crystal & space group & case & method & remark & migration barrier for interstitial H in all three directions, by HSE06 [eV] \\
\hline
delta-gallia & - & ion: H, by: interstitial, directions: 3 & HSE06 (on a learned potential's structures, which DFT didn't relax again where its forces were small, with any size correction from that potential's own relaxations, and in HSE06's lattice) & - & 0.56 \\
AcVO3 & C2/c & ion: H, by: interstitial, directions: 3 & HSE06 (on a learned potential's structures, which DFT didn't relax again where its forces were small, with any size correction from that potential's own relaxations, and in HSE06's lattice) & - & 0.36 \\
Ac$_4$FeAl$_3$O$_{12}$ & No. 229 & ion: H, by: interstitial, directions: 3 & a search for hops corrected in HSE06 (with a learned potential, which alone relaxed some or all structures) & here with no correction for the supercell's size & 0.23 \\
Ce$_2$Ho$_3$Pa$_3$O$_{16}$ & No. 115 & - & HSE06 (on a learned potential's structures, which DFT didn't relax again where its forces were small, with any size correction from that potential's own relaxations, and in HSE06's lattice) & - & 0.30 \\